Computed values

Compound; Space group; Theory; Remark; Formation energy per atom [eV atom⁻¹]
trigonal HfVSi2C4; P3m1; HSE06; -; -0.07
tetragonal CaMg3Rh4N4; I4/mmm; r2SCAN+D3(BJ)-ATM; -; -0.45
orthorhombic Cd2ZrO4; Imma; GGA-PBEsol; -; -2.05
GaAl3PAs3; R3m; HSE06; doubtful: it includes the strain energy of another functional's geometry; -0.60
monoclinic Sr2CaSnSe4; P2/m; rSCAN; doubtful: it includes the strain energy of another functional's geometry; -1.82
Hf2SnN; R-3m; LDA; doubtful: it includes the strain energy of another functional's geometry; -1.22
tetragonal MoPd3; I4/mmm; MACE-MPA-0 (machine-learned potential); -; -0.05
monoclinic BiAsSeTe2; P2/m; rVV10; -; -0.15